Calculated properties

An O atom (bonded to 1 In and 3 Zn; to 2 In and 3 Zn without the defect; 2.86 Å from the defect) at an O vacancy holding one H (charge -1; as H on metal; the missing O was bonded to 4 Zn; nearest metals Zn at 1.7 Å, Zn at 1.8 Å, Zn at 1.9 Å, Zn at 2.1 Å and Zn at 3.2 Å) in non-crystalline In-Zn oxide of metal composition In:Zn = 1:5 was studied in HSE06 on r²SCAN geometries (remark: such values missed their lab check; a learned potential made the glass; it may ionize in a larger cell; metals trap two of the electrons, and in HSE06 such forms are almost never as stable as charge +1), where its NQCC C_Q for ¹⁷O equals -2.12 MHz.